D022 tantalum trialuminide [I4/mmm]; DFT-PBEsol; density of states within about 0.2 eV of the Fermi energy 0.169 states/eV per atom; avg. Fermi velocity v_F 3.278 10⁵ m/s; G_VRH 109.4 GPa; aggregate Young's modulus Y (VRH) 260.0 GPa; elastic constant C11 259.4 GPa; elastic constant C12 103.3 GPa
tetragonal CuGe3Sr [I4mm]; DFT-HSE06; density of states within about 0.2 eV of the Fermi energy 0.192 states/eV per atom
tetragonal CuLa2Pd3Si4 [P-4m2]; rMS-RPBEl (remark: doubtful); density of states within about 0.2 eV of the Fermi energy 0.450 states/eV per atom
trigonal Nb3S5Te [P31m]; GFN1-xTB (tight binding) (remark: doubtful: it relaxed to a cell whose proportions differ from the given one's by over 8%); density of states within about 0.2 eV of the Fermi energy 0.845 states/eV per atom
AlB2-type tantalum diboride; WC; density of states within about 0.2 eV of the Fermi energy 0.338 states/eV per atom; avg. Fermi velocity v_F 8.697 10⁵ m/s
tetragonal Al2Ca2Li5 [P4/mmm]; DFT (LDA) (remark: doubtful); density of states within about 0.2 eV of the Fermi energy 0.498 states/eV per atom
cubic DyMg3 [Fm-3m]; BLYP+U+SOC (remark: not the ground state); density of states within about 0.2 eV of the Fermi energy 0.508 states/eV per atom; max. atomic spin moment m_s 4.963 Bohr magnetons; maximum absolute site-resolved orbital moment m_orb 2.731 Bohr magnetons
PtSeTe [C2/m]; r2SCAN+rVV10; density of states within about 0.2 eV of the Fermi energy 0.329 states/eV per atom; G_VRH 31.33 GPa; aggregate Young's modulus Y (VRH) 77.94 GPa; Hill-averaged Poisson ratio 0.244; v_L (polycrystal) 3.113 km/s; speed of sound (shear waves, polycrystal) 1.812 km/s
tetragonal NiPt2Y [P4/mmm]; DFT-r2SCAN; density of states within about 0.2 eV of the Fermi energy 0.621 states/eV per atom; avg. Fermi velocity v_F 3.625 10⁵ m/s; spin polarization P close to the Fermi level -63.59 %; G_VRH 73.20 GPa; aggregate Young's modulus Y (VRH) 191.6 GPa; elastic constant C11 236.2 GPa
WTiTe4 [Cmm2]; r2SCAN+rVV10; density of states within about 0.2 eV of the Fermi energy 0.522 states/eV per atom
tetragonal Bi2FeO6Ru [P4/mmm]; DFT-PBEsol; density of states within about 0.2 eV of the Fermi energy 0.459 states/eV per atom; spin polarization P close to the Fermi level -49.15 %; max. atomic spin moment m_s 3.326 Bohr magnetons
Y2Ni2Ga3 [C2/m], +4.5% shear strain between [010] and [001]; vdW-DF-C09; density of states within about 0.2 eV of the Fermi energy 0.703 states/eV per atom
InPbSb [R3m], on the lattice of InSnSb; SOGGA; density of states within about 0.2 eV of the Fermi energy 0.464 states/eV per atom
CrAs2Se6 [R3]; rev-vdW-DF2+SOC; density of states within about 0.2 eV of the Fermi energy 0.524 states/eV per atom; max. atomic spin moment m_s 2.472 Bohr magnetons; maximum absolute site-resolved orbital moment m_orb 0.014 Bohr magnetons
cubic PuRu [Pm-3m], uniaxially strained by +0.8% along [110]; DFT-PBEsol (remark: doubtful); density of states within about 0.2 eV of the Fermi energy 2.479 states/eV per atom; avg. Fermi velocity v_F 1.674 10⁵ m/s; spin polarization P close to the Fermi level 78.81 %; max. atomic spin moment m_s 4.428 Bohr magnetons; total energy per atom referenced to zero strain 0.067 meV per atom; uniaxial normal stress (compression negative) 0.177 GPa
VPt3 [P63/mmc]; r2SCAN+SOC; density of states within about 0.2 eV of the Fermi energy 0.897 states/eV per atom; max. atomic spin moment m_s 1.159 Bohr magnetons; maximum absolute site-resolved orbital moment m_orb 0.051 Bohr magnetons; relative energy vs. the Pm-3m polymorph 24.31 meV per atom; vs lab value: VPt3 (phase not stated): ordered moment = 1 μB (for V, 1.7 K, atomically ordered)
tetragonal IrNi2PtTi2Zn2 [P-4m2]; DFT-PBEsol; density of states within about 0.2 eV of the Fermi energy 0.613 states/eV per atom
orthorhombic S3SrY2 [Immm]; DFT-PBEsol; density of states within about 0.2 eV of the Fermi energy 0.347 states/eV per atom; relative energy E_rel vs. the P-3m1 (form 1) polymorph 31.27 meV per atom
RaIrPtSe6 [P312]; rMS-RPBEl; density of states within about 0.2 eV of the Fermi energy 0.802 states/eV per atom
rhombohedral Mo3V2 [R-3m]; r2SCAN-L; density of states within about 0.2 eV of the Fermi energy 0.622 states/eV per atom
tetragonal Ba2GePt4Sb3 [P-4m2]; DFT-r2SCAN (remark: doubtful); density of states within about 0.2 eV of the Fermi energy 0.526 states/eV per atom
orthorhombic ordered Cd0.5Zn0.5CuO2 [Pmm2], in the MgCu2ZnO4 lattice; rev-vdW-DF2; density of states within about 0.2 eV of the Fermi energy 0.363 states/eV per atom
FePt4Ni2Pd [Pm]; DFT-PBEsol; density of states within about 0.2 eV of the Fermi energy 1.163 states/eV per atom; spin polarization P close to the Fermi level -46.42 %; max. atomic spin moment m_s 2.947 Bohr magnetons
Lu3Si7 [Cmmm]; v2-sregTM; density of states within about 0.2 eV of the Fermi energy 0.232 states/eV per atom
rhombohedral AlGa4N2Sb3 [R3m]; r2SCAN+D4; density of states within about 0.2 eV of the Fermi energy 0.138 states/eV per atom
rhombohedral AlNb3TiW3 [R3], uniaxially strained by +0.75% along [11-20]; r2SCAN+D3(BJ); density of states within about 0.2 eV of the Fermi energy 0.554 states/eV per atom
tetragonal HgSeSnTe [I-4m2]; WC; density of states within about 0.2 eV of the Fermi energy 0.300 states/eV per atom
tetragonal Nb5Se4 [I4/m], [001]–[100] shear strain: +2.25%; DFT-HSE06; density of states within about 0.2 eV of the Fermi energy 0.404 states/eV per atom
cubic Co7Ge [Fm-3m]; DFT-PBEsol; density of states within about 0.2 eV of the Fermi energy 1.292 states/eV per atom; spin polarization P close to the Fermi level -66.81 %; max. atomic spin moment m_s 1.602 Bohr magnetons
tetragonal CoTa2 [I4/mcm], uniaxially strained by -1.5% along [110]; DFT-PBEsol (remark: doubtful: the average over energy may be far from the value at the Fermi level itself, and can even change the other way); density of states within about 0.2 eV of the Fermi energy 0.817 states/eV per atom
tetragonal Co4EuP3 [P4/mmm], +2% isotropic strain within the (001) plane; PBEsol+SOC; density of states within about 0.2 eV of the Fermi energy 0.835 states/eV per atom; max. atomic spin moment m_s 6.392 Bohr magnetons; maximum absolute site-resolved orbital moment m_orb 0.380 Bohr magnetons
beta-strontium disilicide [I41/amd]; LAK; density of states within about 0.2 eV of the Fermi energy 0.266 states/eV per atom